First-principles data

crystal  symmetry  functional  result
AsRh6Sb3Sr  P-6m2  r2SCAN meta-GGA  quadrupole coupling size (Sb) 146 MHz; highest NQR line (Sb) 39.8 MHz; field gradient Vzz (As) -1.61 ×10²¹ V/m²; field gradient's asymmetry (As) 0.00; quadrupole coupling size (As) 12.1 MHz; highest NQR line (As) 6.04 MHz
CdCs2Rb2Sb2  R-3m  r2SCAN+rVV10  quadrupole coupling size (Rb) 18.9 MHz; highest NQR line (Rb) 9.44 MHz; field gradient Vzz (Cd) -27.7 ×10²¹ V/m²; field gradient's asymmetry (Cd) 0.00; field gradient Vzz (Sb) 15.9 ×10²¹ V/m²; field gradient's asymmetry (Sb) 0.00
Cl6LiRbU  P-31c  r2SCAN+U  quadrupole coupling size (Li) 0.013 MHz; highest NQR line (Li) 0.007 MHz; field gradient Vzz (Cl) 3.44 ×10²¹ V/m²; field gradient's asymmetry (Cl) 0.75; quadrupole coupling size (Cl) 6.79 MHz; highest NQR line (Cl) 3.70 MHz
Ba2InLaSe5  Cmc21  r2SCAN+rVV10  quadrupole coupling size (In) 171 MHz; highest NQR line (In) 26.5 MHz
Pt4SbSrZn  R-3  r2SCAN meta-GGA  quadrupole coupling size (Sb) 429 MHz; highest NQR line (Sb) 129 MHz
Na3Sb3Se8U  R-3m  r2SCAN+rVV10  quadrupole coupling size (Sb) 39.8 MHz; highest NQR line (Sb) 11.0 MHz
Cu2InLaO4  P-3m1  r2SCAN meta-GGA  quadrupole coupling size (Cu) 48.4 MHz; highest NQR line (Cu) 24.2 MHz; field gradient Vzz (In) 12.4 ×10²¹ V/m²; field gradient's asymmetry (In) 0.00; quadrupole coupling size (In) 232 MHz; highest NQR line (In) 38.6 MHz
KNaSeO4  I-4  r2SCAN meta-GGA  quadrupole coupling size (Na) 1.64 MHz; highest NQR line (Na) 0.820 MHz; field gradient Vzz (Se) -0.063 ×10²¹ V/m²; field gradient's asymmetry (Se) 0.00; field gradient Vzz (O) 16.9 ×10²¹ V/m²; field gradient's asymmetry (O) 0.02
La2Se3Sr  P-3m1  r2SCAN+rVV10  quadrupole coupling size (La) 1.12 MHz; highest NQR line (La) 0.239 MHz
Y5NiGa2  Pbam  r2SCAN meta-GGA  quadrupole coupling size (Ga) 26.2 MHz; highest NQR line (Ga) 13.1 MHz
AlNi2Pt6  P42/mnm  r2SCAN meta-GGA  quadrupole coupling size (Al) 3.66 MHz; highest NQR line (Al) 1.01 MHz
CsLuNiSe3  P21/m  r2SCAN+rVV10  quadrupole coupling size (Lu) 488 MHz; highest NQR line (Lu) 104 MHz; field gradient Vzz (Ni) -4.65 ×10²¹ V/m²; field gradient's asymmetry (Ni) 0.91; quadrupole coupling size (Ni) 18.2 MHz; highest NQR line (Ni) 10.3 MHz
CrIO6Rb  C2  r2SCAN meta-GGA  quadrupole coupling size (Cr) 25.8 MHz; highest NQR line (Cr) 12.9 MHz; field gradient Vzz (I) 10.4 ×10²¹ V/m²; field gradient's asymmetry (I) 0.10; quadrupole coupling size (I) 173 MHz; highest NQR line (I) 51.7 MHz
GeMn3Zr2  P63/mmc  r2SCAN meta-GGA  quadrupole coupling size (Mn) 22.7 MHz; highest NQR line (Mn) 6.42 MHz; field gradient Vzz (Ge) -3.49 ×10²¹ V/m²; field gradient's asymmetry (Ge) 0.17; quadrupole coupling size (Ge) 16.6 MHz; highest NQR line (Ge) 2.75 MHz
AgHf2Zr  P4/mmm  r2SCAN meta-GGA  quadrupole coupling size (Zr) 7.43 MHz; highest NQR line (Zr) 2.23 MHz; field gradient Vzz (Ag) -5.78 ×10²¹ V/m²; field gradient's asymmetry (Ag) 0.00
CsLiPuS3  P21/m  r2SCAN+rVV10  quadrupole coupling size (Li) 0.046 MHz; highest NQR line (Li) 0.024 MHz